Computed values

Calculations on CF₄ [I4̄3m] with r2SCAN+rVV10 yield an enthalpy of formation of -2.02 eV per atom. Calculations on Sc₃Zr₅Ti [P6̄2m] with DFT (r2SCAN) yield an enthalpy of formation of 0.03 eV per atom. With r2SCAN+U, we obtain for Lu2Mo2O7 [I41/a] an enthalpy of formation of -2.91 eV per atom. With DFT (r2SCAN), we obtain for Sr₂YbMgSi₂O₈ [P2₁/c] an enthalpy of formation of -3.23 eV per atom. Calculations on Sc4Ga2O9 [Cmc21] with PBE0 yield an enthalpy of formation of -3.12 eV per atom. Calculations on Hg3Ta4O12 [R3] with DFT (r2SCAN) yield an enthalpy of formation of -2.34 eV per atom. With DFT (r2SCAN), we obtain for AgGa₂AsS₂ [I4̄m2] an enthalpy of formation of -0.53 eV per atom. Calculations on RbCu₂SbSe₄ [P3₁21] with DFT (r2SCAN) yield an enthalpy of formation of -0.45 eV per atom. With r2SCANh, we obtain for CdSc₂O₄ [Fd3̄m] an enthalpy of formation of -3.14 eV per atom. Calculations on SrCa₃Al₃Si₅ [P3m1] with DFT (r2SCAN) yield an enthalpy of formation of -0.42 eV per atom. With DFT (r2SCAN), we obtain for LiAg₂Ge [Fm3̄m] an enthalpy of formation of -0.11 eV per atom. Calculations on Dy6ReO12 [P21/c] with DFT (r2SCAN) yield an enthalpy of formation of -3.47 eV per atom. With HSE06+D3, we obtain for BaTe2 [P63/mmc] an enthalpy of formation of -1.12 eV per atom. Calculations on Hf₃TaNi₂ [Fd3̄m] with DFT (r2SCAN) yield an enthalpy of formation of -0.25 eV per atom. With r2SCAN+D4, we obtain for SiTe [P3̄m1] an enthalpy of formation of 0.34 eV per atom. Calculations on CuBe₃AlTe₅ [P1] with r2SCAN+rVV10 yield an enthalpy of formation of -0.42 eV per atom. With DFT (r2SCAN), we obtain for Li₃Cd₂SiAs [P4̄m2] an enthalpy of formation of -0.36 eV per atom. Calculations on B₃O₂F₅ [P2₁] with DFT (r2SCAN) yield an enthalpy of formation of -2.85 eV per atom. Calculations on SnCl3 [R-3c] with r2SCAN+rVV10 yield an enthalpy of formation of -1.09 eV per atom. Calculations on CaIn₂Se₃ [P3̄m1] with r2SCAN+rVV10 yield an enthalpy of formation of -1.09 eV per atom. With DFT (r2SCAN), we obtain for SrCaNi₂H₆ [Amm2] an enthalpy of formation of -0.47 eV per atom. Calculations on FeOF [Pmn2₁] with r2SCAN+U yield an enthalpy of formation of -2.11 eV per atom. With DFT (r2SCAN), we obtain for Ac2Te3S2 [C2] an enthalpy of formation of -1.60 eV per atom. Calculations on tetragonal MoGe₂ with DFT (r2SCAN) yield an enthalpy of formation of -0.10 eV per atom.